Computed values

compound & case & theory & remark & result \\
\hline
NiSi(010)/TaN(111)/NiSi(010) sandwich with MnP-type NiSi and 7 atomic planes of N-terminated rock-salt TaN & stack listed bottom to top, 3:10:3 surface unit cells, maximum strain 2.3%, twist between close-packed rows of successive crystals 7° then 7° & DFT-r2SCAN & this method missed its lab check; an idealized interface; a layer is distorted or partly rebuilt; counted to the lower form of the bare face & work of adhesion (between the lower NiSi and the TaN) 1.49 J/m² \\
stack of N-terminated rock-salt TaN(111) (bottom) and fcc Cu(111) (top) & lower crystal first, 9:13 ratio of surface cells, max. strain 1.2%, 14° between close-packed directions of adjacent crystals & RPBE & the same calculation in r2SCAN missed its lab check; an idealized interface; a layer is distorted or partly rebuilt; counted to the lower form of the bare face & work of adhesion (between the lower TaN and the upper Cu) 0.79 J/m² \\